We ran DFT (PBEsol) on Co<sub>2</sub>FeNiS<sub>6</sub> (R3, rhombohedral) and found that its V/N is 13.6 Å3/atom.
We ran DFT (PBEsol) on CrNi2Ga (P4/mmm) and found that its V/N is 11.8 Å3/atom.
We ran r2SCAN meta-GGA on rutile magnesium fluoride and found that its unit-cell edge length a is 4.605 angstrom, its c-axis length is 3.035 angstrom, its density ρ is 3.215 g/cm^3, its mean nearest-neighbour distance is 1.972 angstrom, its shortest bond length from Mg to its first coordination sphere is 1.972 angstrom and its maximum first-shell Mg–neighbour separation r<sub>max</sub> is 1.988 angstrom. Measurements on MgF2 (P42/mnm) find a = 4.623, c = 3.052 Å (tetragonal, 298 K) and a density of 3.15 g/cm³ (sellaite, 298 K).
When BeCd<sub>3</sub>S<sub>4</sub> (I-42m, tetragonal) is calculated with r2SCAN meta-GGA, the computed energy band gap is 2.14 eV.
When YBiO<sub>4</sub> (I4<sub>1</sub>/amd, tetragonal) (-2.4% equibiaxial strain in (001), other strain components zero) is calculated with DFT-LDA, the computed direct gap E<sub>g</sub>,dir is 0.971 eV.
When calcium pyroniobate (C2/m, monoclinic) (+2% equibiaxial strain in (001), other strain components zero) is calculated with DFT (PBEsol) (remark: doubtful), the average electron effective mass is 2.07 m0.
When TiSn<sub>3</sub>S<sub>4</sub>Te<sub>4</sub> (C2, monoclinic) ((100) biaxial strain, ε = +0.75%) is calculated with r2SCAN meta-GGA, the computed energy band gap is 0.00 eV.
When C<sub>2</sub>N<sub>2</sub>O<sub>6</sub>S<sub>2</sub> (C2/c, monoclinic) (external pressure of 1.5 GPa) is calculated with r2SCAN+D3(BJ) (remark: without LO-TO splitting), the top zone-centre optical mode is 1724 1/cm.